elementary step BHOC(CH3)(CHC(CH3)(O))* → BOC(CH3)(CHC(CH3)(O))* + H* over the Rh(100) slab by rev-vdW-DF2 → transition-state B–H bond length for the bond being broken 1.67 Å, abs(ν_imag) at the TS, rigid slab 259 cm^-1, net atomic Bader charges summed over the adsorbate in the transition state -0.40 e, ZPVE correction to the forward barrier height -0.03 eV
amorphous mixed oxide of indium, gallium and zinc in the atomic proportions 1:2:1, O atom (bonded to 3 In and 1 Zn; 3.72 Å from the defect) at an O vacancy holding one H (charge -1; as H on metal; the missing O was bonded to 1 In and 2 Zn; nearest metals Zn at 1.7 Å, Zn at 1.9 Å, In at 2.3 Å, Ga at 3.3 Å and Ga at 3.7 Å) by DFT (r2SCAN) (remark: such values missed their lab check; a learned potential made the glass; metals trap two of the electrons, and in HSE06 such forms are almost never as stable as charge +1) → C_Q(¹⁷O) -2.06 MHz, quadrupole asymmetry parameter η 0.60
zincblende gallium phosphide in No. 216, C diffusing interstitially, path: the lowest for long-range travel, charge +2 by hybrid DFT (HSE06) (remark: not checked against measurements) → migration barrier 1.32 eV, migration volume (positive if pressure raises the barrier) 4.1 Å^3, strain derivative of the migration barrier for biaxial strain in the (001) plane (tensile positive), minimum over orientations -72 meV/%, highest slope of migration energy vs. tensile biaxial strain in the (001) plane among hop orientations 68 meV/%, min. dE_m/dε over orientations (uniaxial stress ∥ [110], tensile ε > 0) -66 meV/%, highest change in migration barrier per unit tensile strain over all orientations, uniaxial stress along [110] 66 meV/%
monoclinic HfO2(001) on amorphous SiO2, O atom (bonded to 2 Hf at 1.92 to 1.97 Å with an angle of 109°; 3.2 Å from the defect's centre; 0.3 Å into the monoclinic HfO2 from the interface) at an O vacancy (charge -2; 3.5 Å into the monoclinic HfO2 from the interface) in a stack by PBEsol ΔSCF on HSE06 geometries (remark: atoms' shifts narrowly missed their lab check; one small model of the interface) → O 1s BE shift vs. the same atom without the defect -1.17 eV, initial-state term of ΔEB(O 1s) relative to the same atom in the defect-free model -0.76 eV, screening part of the defect-induced O 1s core-level shift (same atom, with vs. without the defect) -0.41 eV
MgSiO3 glass, reaction Si-O + HBr → Si-Br + H-O of one molecule with one Si-O bond, one typical bond, r(Si–O) = 1.61 Å, CN(attacked Si) = 4 O, CN(leaving O) = 1 Si + 2 Mg, θ at O = 112°, 125° relative to the bond by r²SCAN+rVV10 (remark: this method missed its lab check on reaction energies; a learned potential made the glass; other bonds change too; the search is unsure in glasses with a metal; the molecule splits at another bond first; counted from a lower form of the glass) → Gibbs free energy of reaction at 25 °C with each gas at 1 bar 1.91 eV, Gibbs free energy of reaction at 400 °C with each gas at 1 bar 2.51 eV, Gibbs free energy of reaction at 900 °C with each gas at 1 bar 3.27 eV
HfO2 (polar orthorhombic, No. 29) doped with Y and V on 6.25% and 6.25% of the cation sites respectively, stress-free, one Hf28Y2V2O64 SQS, homogeneous ferroelectric reversal along the tetragonal-mediated path by r²SCAN+rVV10 (remark: not checked against measurements; the tetragonal structure is distorted) → polarisation switching barrier 25.3 meV per formula unit, energy difference between the reversed and initial states at fixed dopant positions -4.9 meV per formula unit, spontaneous polarisation along c, taken as half the switched charge 44.3 μC/cm²
monoclinic zirconia in No. 14, complex of Zr-site Y and a H interstitial defect, charge -1, spin 1/2, about C1 symmetry, nucleus: Zr with 7 O at 2.05 to 2.29 Å, 5.7 Å from the atom with the most spin by r²SCAN on HSE06 geometries (remark: not checked against measurements; this charge is never the stable one) → CQ(⁹¹Zr) -25.2 MHz
a shorted capacitor of polar (Pca21) Hf0.5Zr0.5O2 (001) between O-ended IrO2(100) electrodes, 8 cation planes thick, ordered alloy, rutile IrO2 strained to fit the film, abrupt single-domain model, polarization counted from cubic fluorite, with 1/2 N added for each outermost cation at its top interface by RPBE on r²SCAN+rVV10 geometries (remark: not checked against measurements; an electrode reconstructed) → interface-averaged electron Schottky barrier in the up-polarized state minus that in the down-polarized state 0.80 eV, energy of the up-polarized state relative to the down-polarized state -0.12 J/m2